Computed values

Formula & System & Method & Remark & Transition level above valence band of amorphous InGaZn4O7 (+3/+2) [eV] & Transition level below conduction band of amorphous InGaZn4O7 (+3/+2) [eV] & Transition level above valence band of amorphous HfO2 (+3/+2) [eV] & Transition level below conduction band of amorphous HfO2 (+3/+2) [eV] \\
\hline
substitutional nitrogen (N_O) near the interface in an amorphous HfO$_2$-on-InGaZn$_4$O$_7$ stack, both layers amorphous & distance to interface 2 = 2.8 Å, in a-HfO$_2$, nearest neighbors 3 × Hf, 1 × Zn & HSE06 & one site in one model; a metastable level; includes a wider rearrangement of the stack; this method missed its lab check & 1.53 & 0.94 & 1.47 & 4.08 \\